Crystal  Space group  System  Theory  Remark  top zone-centre optical mode [cm⁻¹]
GaAl4P5  Imm2  at 1.5 GPa  PBEsol  without LO-TO splitting  456